crystal	symmetry	system	method	remark	result
Ge dangling bond (backed by two Si and one Ge) with B in place of the Ge near the interface of SiO2 on relaxed Si0.5Ge0.5(001)	-	0.9 angstroms inside the Si<sub>0.5</sub>Ge<sub>0.5</sub> from interface 1	DFT-HSE06	one site in one model	spin-only total magnetic moment of the supercell, charge state 0 0.00 Bohr magnetons; nearest-neighbor distance of the B atom, to Si, charge state 0 2.052 Å; q<sub>IAO</sub>(B), charge state 0 -0.43 e
Ag (silver)	Fm-3m	Pd_Ag at the (111) CTB	r²SCAN (VASP)	not checked against measurements	E<sub>seg</sub> at the site nearest the fault plane, negative for binding 0.015 eV; minimum segregation energy among sites near the fault, negative if attractive 0.008 eV
GaN (110) slab, free-standing, with 10 cation monolayers, taken from bulk zinc blende (F-43m) GaN	-	Miller indices referred to a 4.5 × 4.5 × 4.5 Å cell, 2×2 surface cell, 6 H<sub>2</sub>O adsorbed per 57 Å² cell on each surface	r²SCAN+rVV10	not checked against measurements	average Bader charge of 3-fold coordinated surface O -1.30 e; ⟨M–OH⟩ bond length for surface OH on 1 metal center 1.85 Å; average Bader charge on surface OH species coordinated to 1 metal atom -0.68 e
zinc-blende indium phosphide	-	Ni replacing In, overall spin moment 3 μB when the defect charge is 0, 2 μB when it is -1	DFT-r2SCAN	such barriers missed their lab check, and real ones can be far lower	Marcus electron-capture barrier, q = 0 0.47 eV; classical thermal barrier for hole capture from the 1D configuration-coordinate model, starting charge state -1 0.13 eV; Marcus barrier for valence-band hole capture by the -1 charge state 0.11 eV
diamond-cubic Ge	Fd-3m	P on Ge's site next to a vacancy of Ge, at the measured lattice, charge 0, spin 1/2, about Cs symmetry, nucleus: Ge with 4 Ge at 2.45 to 2.46 Å, 4.16 Å from the atom with the most spin	PBEsol on HSE06 geometries	probably depends on the cell's size; sensitive to the k-mesh	Voronoi atomic spin population ρ 0.029 electrons
transition state for P diffusion into Al-terminated Al<sub>3</sub>Ti(110)	-	P areal density 1.4 × 10¹⁴ cm⁻², lowest-energy subsurface site no deeper than 2.15 Å ↔ lowest-energy site at 2.15–5 Å depth	rev-vdW-DF2	the saddle leads to a state with a displaced host atom	maximum host-atom displacement 0.97 Å; energy penalty for host lattice deformation 2.79 eV
AlCpI2 adsorbed on Al-terminated NiAl(100)	-	-	r²SCAN+rVV10//rev-vdW-DF2	the same calculation in rev-vdW-DF2 missed its lab check on binding energies; an adsorbate's ring lies on the surface, and has nearly left its metal	harmonic Gibbs free energy of adsorption at 10 Pa and 200 °C -2.01 eV; harmonic Gibbs free energy of adsorption at 10 Pa and 300 °C -1.69 eV; harmonic Gibbs free energy of adsorption at 10 Pa and 400 °C -1.37 eV
HCO adsorbed on Rh(211) precovered with 5.6 Cl per nm²	-	1.07 nm² cell	rev-vdW-DF2	-	adsorbate net charge from Bader charge analysis -0.31 e; ΔWF on adsorption 0.03 eV; top harmonic vibrational frequency of the adsorbed species 2912 cm^-1
hydroxylated α-cristobalite SiO<sub>2</sub>(101) (single silanols, 4.9 OH/nm²)	-	surface O atom (bonded to Si, and to W of the adsorbate; 0.1 Å below the adsorbate-free surface's top heavy atom; one of 2 alike) beside the adsorbed product of the step O-H* + O-WF5* → (O)2WF4* + HF (earlier: WF6 binds at O-H and loses F as HF), coverage = 0.61/nm2	PBEsol ΔSCF on r²SCAN+rVV10 geometries	its lab check passed, but had no case like this; the product may have lower forms	O 1s core ionization energy (relative to the vacuum level of the surface with no adsorbate, calibrated using one experimental peak) 538.26 eV; O 1s chemical shift referenced to the substrate's own O 1s line 0.32 eV
cassiterite (tin dioxide)	-	Tc replacing Sn, charge +2, spin 1/2, about D2h symmetry	DD-PBE0 on HSE06 geometries	-	net spin magnetization summed over all O sites 0.11 electrons; net spin magnetization summed over all Sn sites 0.05 electrons; net spin magnetization summed over all Tc sites 0.84 electrons
bixbyite indium oxide	-	Tc replacing In, 6-fold O-coordinated In site, mean distance 2.18 Å, total magnetic moment 2 μB for q = +2 and 3 μB for q = +1, metastable configuration for q = +2	DFT-r2SCAN	the host also self-traps holes; such energies were too low in their lab check	vertical optical transition energy for hole ionization at q = +2 1.22 eV
one additional B atom incorporated in an amorphous Ti<sub>35</sub>Si<sub>22</sub>N<sub>43</sub> matrix	-	in one cell, at the highest saddle of the easiest endless path, with nearby atoms Si 1.89, Si 2.00, Ti 2.08, Si 2.12 Å away, without zero-point energy	PBEsol on rescaled r²SCAN geometries	not checked against measurements; for H in metallic glasses such barriers are mostly above the measured ones; a learned potential made the glass	permeation activation energy of boron per atom, relative to α-rhombohedral B 2.25 eV; diffusion barrier 2.22 eV